DFT results

crystal; space group; case; theory; Si–Ti separation in the most stable configuration found [angstrom]
Cu; Fm-3m, no. 225; pair of substitutional Si and Ti atoms on the Cu sublattice, 108-atom host supercell; r2SCAN; 2.63